Relaxed structures from a DFT study of randomly placed C atoms on Si sites in ZrSi2 (Cmcm); 5.9 per 100 lattice sites, or 9% of the Si sites

They can include metastable forms, forms that only their symmetry keeps from distorting, and reference structures, such as a clean host or a free molecule. Many lattices were held, and may come from another functional. Learned potentials proposed many of the starting structures, and made any amorphous part.

A periodic cell (12 C, 124 Si and 68 Zr atoms), relaxed in PBEsol with the lattice free:
204
Lattice="-0.0175 -14.5637 0.0284 3.6579 0.032 -14.3793 14.5812 0.0101 3.5822" pbc="T T T"
Zr 3.578 -12.858 -13.604
Si 3.621 -3.61 -13.524
Si 5.422 -0.745 -13.53
Si 5.483 -10.866 -13.407
Si 3.566 -8.067 -13.351
Si 7.242 -8.089 -13.429
Zr 5.426 -5.747 -13.431
C 12.354 -3.589 -11.764
Si 9.123 -13.756 -11.681
Si 5.405 -13.697 -11.719
Si 12.779 -13.708 -11.688
Si 7.268 -10.853 -11.657
Si 10.97 -10.856 -11.653
Si 14.611 -10.872 -11.655
Si 3.612 -10.845 -11.671
Si 5.462 -3.602 -11.666
Si 9.098 -3.606 -11.683
Zr 3.633 -1.498 -11.704
Zr 7.283 -1.481 -11.709
Zr 11.025 -1.525 -11.711
Zr 9.133 -8.758 -11.644
Zr 12.805 -8.747 -11.61
Si 7.29 -6.472 -11.649
Si 10.97 -6.486 -11.641
Zr 5.386 -8.736 -11.525
Si 3.623 -6.551 -11.536
Si 11.117 -3.646 -10.063
Si 16.397 -0.768 -9.959
Zr 3.605 -13.023 -9.888
Zr 7.289 -13.006 -9.873
Zr 10.944 -12.992 -9.865
Zr 14.58 -12.994 -9.877
Si 5.434 -10.92 -9.861
C 3.538 -7.675 -9.851
Zr 9.144 -5.721 -9.856
Zr 12.861 -5.715 -9.859
Si 3.621 -3.641 -9.897
Si 7.31 -3.612 -9.877
Si 14.592 -3.565 -9.944
Si 9.153 -0.764 -9.913
Si 5.463 -0.729 -9.917
Si 12.818 -0.723 -9.926
Si 9.124 -10.882 -9.845
Si 12.772 -10.858 -9.821
Si 11.026 -8.077 -9.783
Si 7.312 -8.009 -9.821
Si 14.61 -7.855 -9.779
Zr 5.473 -5.721 -9.844
Zr 16.338 -5.728 -9.796
Si 16.138 -10.79 -9.547
C 14.584 -6.576 -8.302
Si 3.589 -6.562 -8.196
Si 9.127 -13.767 -8.053
Si 5.461 -13.74 -8.076
Si 12.759 -13.737 -8.069
Si 16.415 -13.741 -8.128
Si 3.623 -10.908 -8.096
Zr 5.384 -8.769 -8.132
Si 10.982 -6.432 -8.063
Si 5.469 -3.599 -8.056
Si 9.132 -3.62 -8.051
Si 12.791 -3.588 -8.135
Si 16.362 -3.568 -8.119
Zr 3.635 -1.501 -8.102
Zr 7.318 -1.492 -8.102
Zr 10.977 -1.521 -8.11
Zr 14.59 -1.456 -8.117
Si 7.279 -10.871 -8.047
Si 10.997 -10.865 -8.025
Zr 9.151 -8.763 -8.015
Si 7.31 -6.418 -8.007
C 14.953 -10.655 -7.949
Zr 13.023 -8.771 -7.857
Zr 16.263 -8.637 -7.793
Zr 12.948 -5.811 -6.457
Si 16.255 -10.93 -6.415
Zr 1.792 -5.769 -6.367
Zr 16.236 -5.765 -6.429
Zr 3.638 -13.037 -6.273
Zr 7.283 -13.019 -6.252
Zr 14.569 -13.038 -6.287
Si 1.83 -10.912 -6.275
Si 5.437 -10.905 -6.254
Si 9.121 -10.918 -6.256
Si 3.603 -8.103 -6.306
Si 7.232 -8.08 -6.277
Si 3.592 -3.65 -6.332
Si 7.348 -3.652 -6.31
Si 10.988 -3.632 -6.275
Si 14.557 -3.576 -6.309
Si 1.83 -0.795 -6.253
Si 5.483 -0.778 -6.321
Si 9.163 -0.802 -6.264
Si 12.773 -0.772 -6.286
Si 16.374 -0.763 -6.297
Zr 10.952 -13.04 -6.232
Si 12.78 -10.956 -6.238
Si 10.993 -7.901 -6.156
Zr 9.214 -5.765 -6.17
Zr 5.429 -5.681 -6.243
C 14.622 -7.907 -6.057
Zr 16.379 -8.774 -4.632
Si 14.576 -6.646 -4.585
Si 5.451 -13.81 -4.474
Si 9.105 -13.772 -4.45
Si 16.377 -13.765 -4.472
Si 3.599 -10.907 -4.469
Si 10.958 -10.892 -4.478
Si 14.615 -10.945 -4.487
Zr 1.78 -8.816 -4.466
Zr 9.105 -8.805 -4.492
Zr 12.863 -8.805 -4.539
Si 3.575 -6.553 -4.505
Si 7.278 -6.494 -4.496
Si 12.76 -3.658 -4.533
Si 1.814 -3.632 -4.507
Si 9.14 -3.599 -4.459
Si 16.386 -3.622 -4.544
Zr 3.708 -1.588 -4.499
Zr 7.28 -1.546 -4.506
Si 12.764 -13.869 -4.359
Si 1.842 -13.75 -4.45
Zr 5.438 -8.841 -4.414
C 10.844 -6.853 -4.427
Zr 11.025 -1.501 -4.387
Zr 14.52 -1.499 -4.4
Si 7.157 -10.892 -4.329
C 5.389 -3.732 -4.079
Zr 12.661 -5.81 -2.862
Si 7.04 -3.678 -2.909
Si 10.94 -8.005 -2.798
Zr 9.163 -5.753 -2.766
Si 3.772 -3.669 -2.802
Si 1.842 -0.803 -2.753
Zr 3.682 -12.953 -2.663
Zr 7.237 -13 -2.677
Zr 10.956 -13.043 -2.656
Zr 14.569 -13.049 -2.656
C 5.923 -10.941 -2.689
Si 9.148 -10.916 -2.674
Si 12.771 -10.932 -2.694
Si 14.597 -8.095 -2.69
Si 7.306 -8.022 -2.677
Zr 1.787 -5.76 -2.696
Zr 5.415 -5.779 -2.734
Si 14.546 -3.669 -2.72
Si 5.506 -0.798 -2.667
Si 9.126 -0.781 -2.703
Si 3.559 -8.11 -2.644
C 12.774 -0.42 -2.627
Si 1.631 -10.908 -2.521
Si 10.779 -3.63 -2.519
Si 7.162 -10.881 -1.03
Si 14.537 -6.466 -0.968
Si 12.785 -3.669 -0.959
Si 12.764 -13.869 -0.881
Si 1.833 -13.788 -0.92
Si 5.464 -13.81 -0.86
Si 9.091 -13.751 -0.904
Si 3.556 -10.877 -0.864
Si 10.931 -10.891 -0.887
Si 14.569 -10.913 -0.922
Zr 5.444 -8.831 -0.919
Zr 9.117 -8.789 -0.911
Zr 12.744 -8.805 -0.913
Si 3.604 -6.526 -0.865
Si 10.924 -6.497 -0.924
Si 7.306 -6.422 -0.901
Si 5.491 -3.676 -0.869
Si 1.786 -3.641 -0.904
C 9.59 -3.475 -0.869
Zr 7.393 -1.672 -0.904
Zr 3.644 -1.554 -0.915
Zr 11.07 -1.465 -0.919
Zr 14.453 -1.477 -0.94
Zr 1.697 -8.831 -0.831
Si 10.858 -3.608 0.674
Si 14.558 -3.648 0.836
C 12.763 -0.415 0.783
Zr 3.629 -13.029 0.916
Zr 7.285 -13.007 0.898
Zr 10.949 -13.012 0.882
Zr 14.564 -13.025 0.914
Si 5.461 -10.907 0.894
Si 9.122 -10.887 0.909
Si 10.944 -8.066 0.916
Si 7.302 -8.037 0.897
Si 14.523 -8.018 0.898
Zr 5.454 -5.776 0.929
Zr 12.75 -5.758 0.861
Zr 9.108 -5.634 0.915
Si 3.622 -3.669 0.896
Si 5.514 -0.83 0.877
Si 9.144 -0.723 0.851
Si 7.325 -3.663 1.04
Si 12.929 -10.909 1.09
C 14.583 -11.003 2.309
Zr 14.499 -1.5 2.541
Si 12.705 -13.91 2.567
Zr 10.96 -1.556 2.554
Si 10.946 -6.461 2.659
Si 14.522 -6.493 2.744
Si 12.721 -3.656 2.656
Zr 12.749 -8.821 2.787

A periodic cell (12 C, 124 Si and 68 Zr atoms), relaxed in PBEsol with the lattice free:
204
Lattice="3.6432 0.0427 -14.4324 14.5698 -0.0013 3.6074 -0.0092 -14.5541 3.6495" pbc="T T T"
Si 5.481 -0.718 -13.568
Si 9.117 -3.593 -11.865
Zr 5.434 -8.79 -11.735
C 7.375 -6.81 -11.718
Si 3.568 -6.45 -11.75
Si 5.414 -3.574 -11.743
Zr 10.963 -1.67 -11.714
Zr 3.603 -1.479 -11.723
Zr 7.248 -1.462 -11.721
Si 13.31 -3.177 -10.567
Si 7.296 -7.947 -10.053
Zr 9.015 -5.735 -10.072
Si 5.486 -10.909 -9.968
Si 9.126 -10.901 -9.972
Si 3.583 -8.049 -9.963
Si 10.891 -7.906 -9.985
Zr 5.509 -5.749 -10.023
Si 16.365 -0.757 -9.972
Si 12.809 -0.681 -9.961
Zr 3.632 -12.994 -9.916
Zr 7.309 -13.027 -9.928
Si 3.632 -3.635 -9.912
Si 7.297 -3.597 -9.943
Si 5.436 -0.75 -9.925
Si 9.117 -0.803 -9.926
Zr 12.75 -5.632 -9.817
C 11.657 -3.418 -9.635
C 14.504 -3.834 -9.273
Zr 5.462 -8.783 -8.165
Zr 9.099 -8.777 -8.174
Zr 12.761 -8.776 -8.176
Zr 16.275 -8.784 -8.216
Si 14.547 -6.625 -8.19
Si 3.644 -6.462 -8.151
Si 7.286 -6.462 -8.158
Si 5.455 -3.635 -8.151
Si 16.224 -3.639 -8.199
Zr 10.959 -1.581 -8.176
Si 9.157 -13.764 -8.069
Si 5.435 -13.724 -8.086
Si 12.728 -13.729 -8.129
Si 3.619 -10.898 -8.092
Si 7.299 -10.895 -8.127
Si 10.857 -6.427 -8.137
Si 9.07 -3.637 -8.144
Zr 3.65 -1.5 -8.093
Zr 7.245 -1.491 -8.092
Zr 14.579 -1.525 -8.129
Si 11.061 -10.887 -8.014
Si 14.364 -10.904 -8.018
Si 12.797 -3.645 -8.041
C 12.714 -10.839 -6.787
Si 10.894 -8.046 -6.351
Si 1.867 -0.653 -6.404
Zr 7.295 -13.004 -6.296
Zr 10.975 -12.952 -6.268
Zr 14.512 -12.949 -6.286
Si 5.451 -10.903 -6.31
Si 9.133 -10.893 -6.324
Si 16.349 -10.884 -6.342
Si 7.27 -8.072 -6.343
Si 14.553 -8.073 -6.311
Si 3.638 -8.04 -6.317
Zr 12.727 -5.771 -6.307
Zr 5.449 -5.737 -6.32
Zr 9.068 -5.747 -6.302
Zr 16.343 -5.748 -6.317
Si 3.65 -3.6 -6.282
Si 7.281 -3.597 -6.306
Si 10.891 -3.648 -6.307
Si 9.058 -0.821 -6.293
Si 12.744 -0.824 -6.333
Si 5.453 -0.62 -6.255
Zr 3.555 -13.026 -6.208
Si 14.57 -3.633 -6.223
Si 16.38 -0.681 -6.225
Zr 12.715 -8.88 -4.567
Si 9.085 -13.783 -4.456
Si 5.468 -13.727 -4.509
Si 16.359 -13.742 -4.483
Si 3.619 -10.87 -4.477
Si 7.258 -10.904 -4.458
Zr 1.794 -8.757 -4.468
Zr 5.451 -8.787 -4.492
Zr 9.082 -8.783 -4.486
Zr 16.37 -8.784 -4.498
Si 3.65 -6.485 -4.475
Si 7.24 -6.527 -4.503
Si 10.934 -6.535 -4.498
Si 14.528 -6.506 -4.476
Si 1.863 -3.613 -4.477
Si 5.437 -3.639 -4.468
Si 9.048 -3.597 -4.515
Si 12.732 -3.648 -4.487
Si 16.385 -3.624 -4.477
Zr 10.91 -1.522 -4.511
Zr 14.579 -1.506 -4.491
Si 12.78 -13.734 -4.424
Si 10.852 -10.907 -4.425
Si 14.578 -10.918 -4.415
Zr 3.778 -1.424 -4.401
Zr 7.103 -1.423 -4.341
Zr 10.908 -13.051 -2.66
Zr 3.669 -13.027 -2.703
Si 1.86 -10.891 -2.676
Si 9.085 -10.928 -2.664
Si 12.751 -10.933 -2.665
Si 16.375 -10.877 -2.669
Si 14.495 -8.097 -2.672
Zr 1.814 -5.753 -2.671
Zr 9.076 -5.768 -2.75
Zr 16.378 -5.754 -2.682
Si 3.672 -3.656 -2.677
Si 7.212 -3.658 -2.694
Si 14.554 -3.654 -2.682
Si 10.944 -3.646 -2.706
Si 1.858 -0.755 -2.738
Si 9.099 -0.84 -2.691
Si 12.728 -0.826 -2.693
Zr 7.166 -13.022 -2.582
Si 5.453 -10.868 -2.642
Si 3.644 -8.077 -2.648
Si 10.938 -8.053 -2.65
Si 7.233 -8.033 -2.632
Zr 5.475 -5.774 -2.632
Zr 12.692 -5.755 -2.638
Zr 14.636 -13.032 -2.543
C 5.529 -0.655 -2.444
Si 9.086 -3.62 -1.18
C 5.397 -13.895 -1.134
Zr 3.744 -1.527 -0.966
C 16.36 -14.125 -0.876
Si 12.728 -13.831 -0.876
Si 1.85 -13.712 -0.893
Si 3.616 -10.877 -0.919
Si 10.881 -10.918 -0.889
Zr 1.801 -8.794 -0.855
Zr 9.067 -8.837 -0.889
Si 14.511 -6.494 -0.852
Si 1.829 -3.627 -0.878
Zr 7.204 -1.565 -0.903
Zr 14.623 -1.514 -0.944
Si 9.083 -13.78 -0.84
Zr 12.717 -8.85 -0.786
Zr 5.441 -8.798 -0.756
Si 3.643 -6.483 -0.847
Si 7.407 -6.429 -0.786
Si 10.707 -6.422 -0.772
Zr 10.915 -1.585 -0.83
Si 7.102 -10.897 -0.698
Si 14.462 -10.873 -0.748
Si 12.656 -3.608 -0.733
Si 5.607 -3.668 -0.632
Zr 3.9 -13.057 0.72
Zr 7.09 -13.112 0.801
Zr 14.608 -13.023 0.828
Si 12.845 -0.72 0.839
Zr 10.977 -12.994 0.917
Si 1.882 -10.955 0.895
C 5.841 -11.025 0.91
C 13.207 -10.998 0.852
Si 9.13 -10.945 0.938
Si 10.823 -8.05 0.935
Si 3.609 -3.639 0.926
Si 14.598 -3.639 0.912
C 11.383 -3.511 0.885
Si 9.032 -0.774 0.872
Si 3.608 -7.958 1.031
Si 7.379 -7.982 0.974
Si 14.531 -8.031 0.982
Zr 1.842 -5.766 0.986
Zr 5.423 -5.792 1.025
Zr 12.63 -5.708 0.955
C 6.884 -3.597 1.05
Si 5.47 -0.852 0.963
Zr 9.188 -4.127 1.369
Si 7.155 -10.986 2.529
Si 14.352 -10.871 2.509
Si 12.658 -3.561 2.534
Zr 10.993 -1.446 2.517
Zr 5.469 -8.873 2.631
Si 7.499 -6.318 2.638
Si 5.465 -13.962 2.687
Si 9.06 -13.756 2.667
Si 1.89 -13.717 2.667
Si 12.781 -13.744 2.685
Si 3.657 -10.962 2.65
Si 10.893 -10.931 2.738
Zr 14.604 -1.5 2.68
Zr 9.14 -8.823 2.832
Zr 12.613 -8.747 2.787
Si 10.736 -6.555 2.771
Si 14.522 -6.421 2.754
Zr 7.258 -13.051 4.484
Zr 10.907 -13.07 4.498
Zr 14.584 -13 4.483
Si 9.097 -10.973 4.457
Si 12.729 -10.946 4.463
Si 14.521 -8.059 4.506
C 10.893 -7.702 4.496
Zr 12.62 -5.7 4.495
Si 14.519 -3.635 4.502
Si 12.744 -13.732 6.33
Si 14.516 -10.918 6.299

A periodic cell (12 C, 124 Si and 68 Zr atoms), relaxed in PBEsol with the lattice free:
204
Lattice="3.6692 -0.0151 -14.3723 -14.6269 0.0126 -3.5807 -3.6734 14.5526 0.0146" pbc="T T T"
Zr -10.977 1.567 -17.022
Si -11.01 6.437 -17.041
Zr -12.818 8.78 -17.024
Si -10.976 10.888 -17.04
Si -12.837 13.748 -17.014
Si -9.023 3.642 -16.908
Si -9.156 0.777 -15.251
Si -5.448 0.814 -15.26
Si -1.77 0.788 -15.254
Si -3.647 3.642 -15.272
C -7.818 3.696 -15.284
Si -11.028 3.695 -15.225
Zr -9.131 5.744 -15.219
Zr -5.532 5.676 -15.245
Si -10.972 8.043 -15.218
Si -7.331 8.048 -15.225
Si -3.671 8.002 -15.232
Si -12.804 10.906 -15.215
Si -9.144 10.895 -15.223
Si -5.501 10.902 -15.227
Zr -10.968 13.018 -15.243
Zr -7.307 13.031 -15.23
Zr -3.644 13.023 -15.237
Zr -12.867 5.81 -15.096
Zr -14.701 13.044 -15.141
Si -8.984 3.639 -13.582
Zr -10.954 1.549 -13.453
Zr -7.296 1.556 -13.51
Si -1.785 3.659 -13.465
Zr -1.796 8.75 -13.457
Zr -3.616 1.526 -13.445
Zr 0.048 1.534 -13.446
Si -12.809 3.609 -13.435
Si -5.424 3.624 -13.397
Si 1.845 3.683 -13.426
Si -3.644 6.378 -13.445
Si -7.303 6.477 -13.42
Si 0.016 6.488 -13.443
Zr -5.496 8.759 -13.426
Si -14.64 10.85 -13.434
Si -10.948 10.917 -13.415
Si -7.327 10.877 -13.432
Si -3.634 10.899 -13.433
Si -0.008 10.886 -13.427
Si -12.785 13.768 -13.444
Si -9.139 13.794 -13.444
Si -5.443 13.761 -13.415
Si -1.815 13.758 -13.439
Si -10.943 6.554 -13.306
Zr -12.724 8.769 -13.35
Zr -9.202 8.754 -13.326
Zr -14.7 13.027 -11.753
Si -9.126 0.789 -11.676
Si -1.814 0.811 -11.653
Si -7.312 3.61 -11.663
Si -10.974 3.681 -11.662
Zr -12.914 5.75 -11.725
C -10.964 7.722 -11.667
Si -3.638 8.017 -11.675
Si -12.801 10.948 -11.671
Si -5.458 10.918 -11.697
Zr -7.301 13.008 -11.651
Si 1.864 0.695 -11.588
Si -5.453 0.781 -11.643
Si -0.001 3.631 -11.629
Si -3.645 3.661 -11.645
Zr -9.053 5.749 -11.577
Zr -5.533 5.735 -11.568
Zr -1.742 5.77 -11.578
Si -9.146 10.934 -11.63
Si -1.83 10.879 -11.618
Zr -10.969 13.049 -11.64
Zr -3.565 13.041 -11.554
Si -7.29 7.939 -11.537
Si 0.022 7.998 -11.536
Si -11.017 6.544 -10.007
Zr -12.738 8.75 -10.012
Zr -9.205 8.755 -9.959
Zr -10.995 1.514 -9.894
Zr -7.311 1.478 -9.873
Zr 0.022 1.468 -9.879
Si -12.797 3.628 -9.865
Si -9.134 3.589 -9.89
Si -1.793 3.599 -9.881
Si -3.651 6.476 -9.877
C 0.006 6.821 -9.851
Zr -5.452 8.794 -9.861
Si -14.571 10.865 -9.882
Si -10.969 10.898 -9.855
Si -16.466 13.734 -9.89
Si -12.824 13.729 -9.865
Si -5.489 13.769 -9.866
C -1.786 14.109 -9.904
Zr -3.658 1.56 -9.806
C -7.328 6.854 -9.844
Zr -1.846 8.752 -9.842
Si -7.143 10.892 -9.771
Si -3.757 10.89 -9.8
Si -9.136 13.69 -9.826
Si -5.401 3.594 -9.744
C -5.437 10.987 -8.608
Si 1.832 0.608 -8.207
Zr -5.527 5.72 -8.171
Zr -9.087 5.785 -8.204
Si -0.029 7.879 -8.151
Si -7.28 8.012 -8.158
Si -5.51 0.72 -8.085
Si -12.821 0.756 -8.1
Si -9.165 0.776 -8.091
Si -1.806 0.765 -8.09
Si -7.373 3.625 -8.099
C -4.21 3.642 -8.11
Si -0.052 3.6 -8.095
Zr -12.788 5.714 -8.052
Zr -1.823 5.692 -8.117
Si -10.986 8.027 -8.139
Si -14.589 8.056 -8.122
Si -12.839 10.884 -8.118
Si -9.089 10.871 -8.149
Zr -14.651 13.002 -8.086
Si -11.072 3.665 -7.952
Si -3.691 7.943 -8.026
Si -1.909 10.882 -7.965
Zr -10.994 12.928 -7.982
Zr -7.252 12.929 -8.048
Zr -3.717 12.876 -8.04
Zr -5.034 9.928 -6.755
Zr -3.66 1.558 -6.365
Si -5.372 3.635 -6.44
Zr -7.315 1.531 -6.293
Zr 0.031 1.488 -6.331
Zr -11.032 1.564 -6.282
C -12.303 3.61 -6.262
Si -9.102 3.645 -6.319
Si -3.665 6.363 -6.25
Si -14.612 6.528 -6.28
Si -10.941 6.463 -6.322
Si -7.282 6.514 -6.295
Zr -12.75 8.831 -6.294
Zr -9.2 8.786 -6.32
Zr -1.838 8.751 -6.297
Si -14.604 10.901 -6.276
C -3.117 10.906 -6.305
Si -16.506 13.772 -6.283
Si -12.851 13.806 -6.263
Si -9.132 13.759 -6.261
Si -5.526 13.794 -6.254
Si -1.786 3.63 -6.219
Si -0.073 6.352 -6.238
Si -7.533 10.919 -6.167
C -11.049 10.985 -5.842
Si -1.926 10.896 -4.672
Si -3.71 3.621 -4.56
Si -14.909 3.715 -4.62
Si -11.095 3.657 -4.59
Si -7.226 8.149 -4.595
Si -12.681 10.916 -4.598
Si -9.399 10.885 -4.613
Zr -3.696 12.919 -4.564
Si -12.822 0.781 -4.454
Si -9.167 0.841 -4.479
Si -5.455 0.815 -4.497
Si -1.792 0.822 -4.5
Si -0.032 3.643 -4.519
Si -7.323 3.658 -4.485
Zr -12.825 5.68 -4.542
Zr -9.155 5.743 -4.514
Si -10.982 8.015 -4.483
Si -14.619 8.07 -4.475
Si -16.457 10.902 -4.497
Zr -14.654 13.026 -4.468
Zr -11.007 13.029 -4.506
Zr -5.442 5.758 -4.404
Si -3.731 7.94 -4.446
Zr -7.365 13.046 -4.435
Zr -1.938 5.679 -4.281
Si -5.636 10.937 -4.321
Zr -7.287 1.531 -2.688
Zr -3.592 1.552 -2.696
Zr 0.026 1.637 -2.694
Si -9.099 3.632 -2.723
Si -5.433 3.621 -2.699
Si -11.011 6.467 -2.696
Si -7.361 6.527 -2.708
C -3.656 6.838 -2.681
Zr -12.806 8.802 -2.665
Zr -9.165 8.789 -2.688
Zr -5.499 8.758 -2.674
Zr -1.833 8.776 -2.737
Si -7.38 10.909 -2.652
Si -3.652 10.864 -2.714
Si -12.824 13.808 -2.675
Si -9.161 13.796 -2.672
Si -5.469 13.785 -2.691
Zr -10.986 1.593 -2.63
Si -10.997 10.911 -2.624
C -1.905 3.776 -2.295
Si -3.528 3.647 -1.017
Zr -5.423 5.778 -0.971
Zr -1.931 5.797 -1.004
Si -3.651 7.979 -0.979
Si -1.785 0.796 -0.886
Si -5.511 10.902 -0.892
Zr -3.669 13.008 -0.883
